Calculated properties

Task: estimate the r²SCAN result for rhombohedral Na₄Mn₃CrSe₈ in #166.
Answer: field gradient Vzz (Mn) 0.61 ×10²¹ V/m², field gradient's asymmetry (Mn) 0.25, quadrupole coupling size (Mn) 4.87 MHz, highest NQR line (Mn) 1.44 MHz, field gradient Vzz (Cr) 0.53 ×10²¹ V/m² and field gradient's asymmetry (Cr) 0.00

Task: estimate the r²SCAN result for Ni7AlSn2As2 in I4/mmm.
Answer: field gradient Vzz (As) -9.78 ×10²¹ V/m², field gradient's asymmetry (As) 0.00, quadrupole coupling size (As) 73.5 MHz and highest NQR line (As) 36.8 MHz